Calculated properties

Formula; Symmetry; Case; Functional; Result
norsethite BaMgC₂O₆; R3̄m, rhombohedral; +0.75% biaxial strain in the (10-10) plane; PET-OMAD-S (machine-learned potential); "energy relative to the unstrained cell 0.594 meV/atom; mean in-plane stress, positive in tension 1.033 GPa"
trigonal ordered ZnS₀.₈₇₅Se₀.₁₂₅; P3m1, trigonal; +1.5% biaxial strain in the (0001) plane, other dimensions held; Stillinger-Weber (force field); "energy relative to the unstrained cell 4.775 meV/atom; mean in-plane stress, positive in tension 2.490 GPa"
Cu3AsS4; Pmn21; -1.5% biaxial strain in the (001) plane; PET-MAD-S 1.6 (machine-learned potential); "energy relative to the unstrained cell 4.320 meV/atom; mean in-plane stress, positive in tension -2.594 GPa"
orthorhombic Ba₃Al₂Si₂; Immm, orthorhombic; +1% biaxial strain in the (010) plane; PET-OMAD-S (machine-learned potential); "energy relative to the unstrained cell 1.341 meV/atom; mean in-plane stress, positive in tension 0.722 GPa"
rutile TiO₂; P4₂/mnm, tetragonal; -0.75% biaxial strain in the (100) plane; GGA-PBE; "energy relative to the unstrained cell 1.210 meV/atom; mean in-plane stress, positive in tension -2.392 GPa"
Sc2AsPO8; I-4m2; +0.75% biaxial strain in the (001) plane; PET-OMat-S (machine-learned potential); "energy relative to the unstrained cell 0.822 meV/atom; mean in-plane stress, positive in tension 1.523 GPa"
monoclinic YScTa₂O₈; P2, monoclinic; +1.6% uniaxial strain along [010], other dimensions held; GGA-PBEsol; "energy relative to the unstrained cell 1.430 meV/atom; uniaxial stress, positive in tension 2.870 GPa"
orthorhombic Si₂GeO₆; C222, orthorhombic; -1% uniaxial strain along [100]; rigid-ion Morse (force field); "energy relative to the unstrained cell 0.557 meV/atom; uniaxial stress, positive in tension -1.194 GPa"